crystal & case & method & harmonic average of the effective mass of holes over crystal directions [m_0] & ΔE vs. the undeformed cell [meV atom⁻¹] & half-trace of the in-plane stress tensor (compression negative) [GPa] & measured \\
\hline
ZnO (zinc(II) oxide) & -1.2% equibiaxial strain in (10-10) & SCAN+rVV10 & 0.575 & 2.480 & -2.381 & unstrained ZnO (wurtzite, P63mc): hole mass = 0.59 m_e (single value) \\